crystal & symmetry & case & theory & lowest phonon frequency at the X point from a machine-learning interatomic potential (imaginary modes shown as negative) [1/cm] \\
\hline
Cs2AgBiBr6 & Fm-3m & at: X & a learned potential, harmonic, on a structure that the potential relaxed and DFT didn't & -17 \\